Simulation summary

1. Ga2Al4AsSb5 (P3m1): GAM elastic constant C44 27.12 GPa, Poisson's ratio (Hill average) 0.224, Vickers hardness (empirical estimate) 4.508 GPa, longitudinal speed of sound in a polycrystal 4.413 km/s, transverse speed of sound in a polycrystal 2.631 km/s, elastic Debye temperature 279.4 K
2. tetragonal Sc<sub>2</sub>TiCu (P4/mmm), uniaxial strain ε = -1.5% along [001]: rSCAN density of states within about 0.2 eV of the Fermi level 1.165 states/eV per atom, mean Fermi velocity 2.395 10⁵ m/s
3. monoclinic LaInCl<sub>6</sub> (C2/c), in the unit cell of YInCl<sub>6</sub>: Hartree-Fock calculated band gap 12.40 eV
4. orthorhombic AuGaSe<sub>2</sub> (Ibam): LDA calculated band gap 0.46 eV
5. InNbO4 (P2/c): LDA (remark: doubtful) hole mass (harmonic mean over directions) 1.927 m_e
6. hexagonal Mg<sub>4</sub>Pt<sub>2</sub>GaPb (P-6m2), in the unit cell of Mg<sub>4</sub>Pt<sub>2</sub>GaGe: GGA-PBEsol reflectance at 589 nm 54.54 %, refractive index at 589 nm 3.133, extinction coefficient at 589 nm 3.238, refractive index at 193 nm 1.243, extinction coefficient at 193 nm 1.889
7. tetragonal ZrPtO<sub>4</sub> (I4<sub>1</sub>md): GGA-PBEsol (remark: doubtful) mean electronic relative permittivity 7.750, long-wavelength refractive index (mean over directions) 2.784
8. tetragonal KNaPo (P4/nmm): GGA-PBEsol lowest optical phonon at the zone centre (negative if imaginary) 46.51 cm⁻¹, onset of strong absorption (10 per μm) 2.509 eV, reflectance at 589 nm 21.88 %, refractive index at 589 nm 2.715, extinction coefficient at 589 nm 0.316, refractive index at 193 nm 0.850
9. Ta2CrFe (P4/mmm): GGA-PBEsol volume 14.0 Å³ per atom
10. rhombohedral La<sub>2</sub>GaTe (R-3m): HSE06 longitudinal speed of sound in a polycrystal 3.762 km/s, transverse speed of sound in a polycrystal 2.018 km/s, elastic Debye temperature 209.9 K
11. hexagonal Sc<sub>3</sub>Ir<sub>2</sub>Mg<sub>3</sub> (P-62m): GGA-PBEsol bulk modulus 92 GPa
12. tetragonal MgPd<sub>5</sub>Sn (P4/mmm): HSE06 formation energy -0.64 eV per atom
13. monoclinic ordered Rb<sub>1.5</sub>K<sub>0.5</sub>CuSb (Pm): BEEF-vdW electron effective mass 0.24 electron masses
14. rhombohedral GeBr<sub>3</sub> (R-3): r2SCAN+D3(BJ) (remark: doubtful) hole mass (harmonic mean over directions) 1.784 m_e
15. trigonal ordered Sn<sub>1.5</sub>Si<sub>2.5</sub>GeC<sub>3</sub> (P3m1), +1.6% isotropic strain within the (0001) plane: rev-vdW-DF2 volume 15.5 Å³ per atom
16. tetragonal Li<sub>2</sub>GeCl<sub>4</sub> (I4/mmm): rev-vdW-DF2 electron effective mass 0.26 electron masses
17. RaPdCl6 (R-3m): BEEF-vdW bulk modulus 17 GPa
18. tetragonal CsAu<sub>2</sub>PO<sub>4</sub> (I-42m): r²SCAN formation energy -1.26 eV per atom
19. trigonal Co<sub>7</sub>Ni<sub>2</sub>Cu (P3m1): mBEEF magnetic moment 1.38 μB per atom
20. rhombohedral NaBe<sub>2</sub>Zn<sub>2</sub>P<sub>3</sub> (R3m), ordered R3m structure with 67% unlike-atom pairs: GGA-PBEsol shear modulus (Hill average) 37.01 GPa, Young's modulus (Hill average) 92.30 GPa, highest zone-centre vibration of the computed cell 621.3 cm⁻¹, median energy of the optical transitions 4.137 eV, energy relative to the R-3m order with 67% unlike pairs -24.56 meV/atom, Poisson's ratio (Hill average) 0.247
21. rhombohedral AgScSeS (R3m): RPA@r2SCAN formation energy -1.34 eV per atom
22. monoclinic CuAgS<sub>3</sub> (C2): r²SCAN formation energy 0.08 eV per atom
23. orthorhombic Ba<sub>2</sub>SrY<sub>3</sub>Ag<sub>3</sub>Sn<sub>3</sub> (Imm2), +1% isotropic strain within the (100) plane: r²SCAN density of states within about 0.4 eV of the Fermi level 0.525 states/eV per atom, energy relative to the unstrained cell 1.093 meV/atom, mean in-plane stress, positive in tension 0.639 GPa
24. rhombohedral CaHfO<sub>3</sub> (R-3): GGA-PBEsol calculated band gap 5.02 eV
25. LiIrSi2O6 (R3): QSGW calculated smallest direct gap 6.021 eV
26. tetragonal Rh<sub>2</sub>AgGe (P4/mmm), ordered P4/mmm structure with 33% unlike-atom pairs: HSE06 calculated band gap 0.00 eV
27. monoclinic In<sub>3</sub>GaNPAs<sub>2</sub> (Cm): r²SCAN volume 22.6 Å³ per atom
28. rhombohedral CdHfF<sub>6</sub> (R-3): MACE-MPA-0 (machine-learned potential) volume 17.3 Å³ per atom
29. A15 Mo3Sn (Pm-3n): LDA volume 15.8 Å³ per atom
30. trigonal SrFeCr<sub>2</sub>O<sub>8</sub> (P-3m1), uniaxial strain ε = -2% along [11-20]: HSE06 calculated band gap 0.00 eV
31. tetragonal Cu<sub>2</sub>AgSb (P4/mmm): r²SCAN volume 16.1 Å³ per atom
32. tetragonal NbCo<sub>3</sub>Ni<sub>2</sub> (P4/mmm): MACE-MPA-0 (machine-learned potential) (remark: without LO-TO splitting) highest zone-center phonon 242 cm⁻¹